Computed values

Calculations on In3GaTe2S2 [F222, orthorhombic] with r2SCAN yield a maximum first-shell Ga–neighbour separation r_max of 3.533 Å.